Calculated properties

CuAu-ordered GaAlAs2 (P-4m2), Er on Al's site, an ordered alloy by HSE06 → shortest Er–As bond length, q = 0 2.71 Å, displacement of Er from the lattice site in charge state 0 0.02 Å
gas-phase dissociative ionization e⁻ + Se(OH)(OMe) → Se(OMe) + OH⁺ + 2 e⁻ by CCSD(T)//ωB97X-D3(BJ) (remark: not checked against measurements) → thermodynamic threshold (T = 0 K) 15.82 eV
LuOsB2 (Pnma), r2SCAN structure, axes b < a < c by HSE06 → a-axis ρ₀λ figure of merit in the constant-mean-free-path approximation 35.9 ×10⁻¹⁶ Ω m², b-axis ρ₀λ figure of merit in the constant-mean-free-path approximation 42.4 ×10⁻¹⁶ Ω m², ρλ along the c axis at constant λ 43.7 ×10⁻¹⁶ Ω m², resistivity-mean free path product ρλ in the constant-λ approximation (from the orientationally averaged conductivity) 40.4 ×10⁻¹⁶ Ω m²
one Pb atom on free-standing monolayer 1H-TaS2 with two S vacancies, one in each face and as close as they can be by rev-vdW-DF2 (remark: the same calculation in r2SCAN+rVV10 missed its lab check; a lower state that displaces an atom of the sheet isn't counted) → binding strength at the deepest site, measured from the isolated atom (positive if bound) 3.96 eV, adsorption energy at the most stable site relative to bulk Pb, negative if more stable than the bulk -0.81 eV, energy relative to an adatom on the pristine sheet at its deepest site -0.17 eV
structurally rearranged amorphous Si3N4 surface bearing NH2 and NH groups, recoil ejection of Si(NH2) from the surface, 1.16 nm² cell, 0 K, initial velocity along the outward normal given to the whole Si(NH2) unit, which is anchored by 3 Si-N bonds and whose Si sits 2.25 Å below the top atom by HSE06 on r2SCAN geometries (remark: not checked against measurements; a learned potential made the glass) → rigid separation energy of neutral Si(NH2) from the surface (no atoms relaxed) 12.44 eV
model SiOCH: methylated a-SiO2, 2.8 Si-CH3 nm⁻², 1.4 OH nm⁻², reaction O-H* + Ta(NMe2)5 → O-Ta(NMe2)4* + HNMe2 (Ta(NMe2)5 = pentakis(dimethylamido)tantalum) at a full inhibitor layer of acetic acid (bound by AcOH + OH* → C2H3O2* + H2O; 0.7 per nm²), 1.45 nm² periodic slab model by r2SCAN+rVV10 (remark: one patch of a glass that a learned potential made; the slab may have a lower form) → H–N distance between the reacting atoms in the transition state 1.35 Å, Ta–O distance between the reacting atoms in the transition state 3.37 Å, O–H distance between the reacting atoms in the transition state 1.17 Å, Ta–N distance between the reacting atoms in the transition state 2.20 Å
gaseous TiI3 by PBE0-D3(BJ) → permanent dipole moment 0.00 D, energy of the highest occupied molecular orbital (HOMO) -7.61 eV, calculated ε_LUMO − ε_HOMO 4.33 eV, vibrational zero-point energy 5.9 kJ mol⁻¹, S_m° (T = 298 K) 382 J/(mol K)
bare TiN(100), reaction MoCp2H2 → C10H11Mo* + H* (by C-H scission, with the H going to the surface's N; MoCp2H2 = bis(cyclopentadienyl)dihydridomolybdenum), 1.16 nm² cell by optB88-vdW//r2SCAN+rVV10 (remark: not checked against measurements) → ΔE, separated reactants → adsorbed products -0.93 eV